First-principles data

Within PET-OMAD-S (machine-learned potential), Ti4CN (I-4m2, tetragonal) is found to have a formation energy from the elements of -1.09 eV atom⁻¹.

ordered Sn0.5Ge0.5Te(0 1 0) surface (Cm, monoclinic) (12.9 Å thick) was studied in HSE06@PBE, where its ionisation energy equals 4.89 eV.

The (10-10) surface of In3Al3P3Sb2As (P31m) (12.6 Å film) was studied in DFT-PBE, where its surface energy γ equals 0.22 J/m².

A neutral O vacancy (3-fold site) in KLiTa2O6 (R3) (30-atom cell) was studied in DFT-PBEsol (remark: doubtful: the moment doesn't fit the electron count, so bands are partly filled on this k-mesh), where its cell spin magnetic moment equals 0.912 μ_B and its highest spin magnetic moment among all atomic sites equals 0.149 μ_B.

Within MEAM (force field), the (10-10) surface of NiPt (R-3m) (3.9 Å film) is found to have a surface energy γ of 1.80 J/m².

A Hf_{Ti} center (next to 6 Ta and 8 W) in TiTaW2 (P-3m1, trigonal) (dopant: Hf, 11.1%) was studied in DFT (r2SCAN), where its a equals 4.550 Å, its unit-cell edge length c equals 11.13 Å, its mean dopant–neighbour distance over the 14 closest atoms equals 2.996 Å and its relative change in mean atomic volume equals 0.759 %.

Within PBE0@PBE, a (100)-oriented film of CsNa2BO3 (thickness ~9 Å, Se replacing the outermost O atoms) is found to have an ionisation energy of 4.60 eV.

Within DFT-PBE, thortveitite-type scandium disilicate(1 1 0) surface (5.1 Å thick) is found to have a calculated band gap of 3.60 eV.

The (11-20) surface of In2Ga3As4Sb (R3m) (8.4 Å film) was studied in DFT (LDA) (remark: doubtful: it includes the strain energy of another functional's geometry), where its surface energy γ equals 0.63 J/m².

Within DFT-PBEsol, an As_{Te} center (next to 2 Mo and 1 W) in a sheet of ordered W0.5Mo0.5Te2 (1 out of 24) (remark: doubtful) is found to have an E_vac − E_F of 4.84 eV.

A Vac_{Te}⁰ center (next to 3 Sb and 3 Sn) in a sheet of SnBiSbTe4 (28-atom supercell) was studied in DFT-PBEsol, where its ionisation energy equals 4.38 eV.

ordered SnSSe0.5Te0.5 (P3m1, trigonal) was studied in r2SCAN+rVV10, where its density of states within about 0.4 eV of the Fermi energy equals 0.187 states/eV per atom.